Calculated properties

Task: estimate the DFT-r2SCAN result for orthorhombic Li-Al compound Li₂Al [Cmcm].
Answer: volume per atom 16.8 Å^3/atom

Task: estimate the DFT-PBEsol result for monoclinic potassium nickel palladium sulfide (K₄NiPdS₄) [C2/m].
Answer: volume per atom 22.8 Å^3/atom

Task: estimate the SevenNet-0 (machine-learned potential) result for tetragonal Sc-Zr-Ta-Co compound Sc₄ZrTaCo₆ [I4/mmm].
Answer: volume per atom 15.3 Å^3/atom

Q: What does MACE-MPA-0 (machine-learned potential) give for trigonal Ta₂W₃C₂N₃ [P3m1]?
A: The volume per atom is 10.5 Å^3/atom.